First-principles data

Q: What does DFT (r2SCAN) give for a Zn atom (bonded to 4 O; 3.75 Å from the defect) at an O vacancy (charge 0; the missing O was bonded to 1 Ga and 2 Zn; nearest metals Ga at 1.6 Å, Zn at 1.7 Å, Zn at 2.1 Å, Zn at 2.9 Å and Ga at 3.0 Å) in amorphous InGaZnO4 of low density (5.24 g/cm³) (remark: not checked against measurements; a learned potential made the glass; includes a lasting rearrangement of the glass; with the core hole its sign may differ)?
A: The Zn 1s BE shift (initial state only) vs. mean Zn BE of the defect-free film is -0.14 eV and the Zn 1s BE shift (initial state only, same atom, defective minus pristine) is 0.00 eV.